Within r²SCAN, an O atom (bonded to 1 Ga and 3 Zn; 3.20 Å from the defect) at an O vacancy holding one H (charge -1; as H on metal; the missing O was bonded to 3 In and 1 Zn; nearest metals Zn at 1.5 Å, Zn at 1.7 Å, Zn at 1.8 Å, Zn at 2.4 Å and Zn at 3.2 Å) in InGaZnO<sub>4</sub> in the amorphous phase (remark: not checked against measurements; a learned potential made the glass; metals trap two of the electrons, and in HSE06 such forms are almost never as stable as charge +1; includes a lasting rearrangement of the glass; without the cell's charged background, about 0.2 eV higher per unit of positive charge; with the core hole its sign may differ) is found to have an initial-state ΔBE(O 1s) vs. the O mean in the defect-free film of 0.35 eV and an initial-state O 1s core-level shift (CLS) from the same atom's binding energy in the pristine structure of -0.09 eV.